Computed values

[rev-vdW-DF2//r2SCAN+rVV10] clean germanium (001) 2×1 surface under an equibiaxial in-plane strain of −3.0%, reaction BH3(g) → BH2* + H* (dissociative adsorption) at the two atoms of one dimer (bare Ge and bare Ge), 2.41 nm² cell (remark: not checked against measurements; other bonds change too): energy of reaction, from isolated reactants to product = -1.17 eV
[optB88-vdW//rev-vdW-DF2] dissociation of adsorbed cyclo[CCHCH(O)CHCHCH] into cyclo[CCH(O)CHCCHCH]* and H* on W(110) (remark: not checked against measurements): Δ_rE for separately adsorbed species = 0.27 eV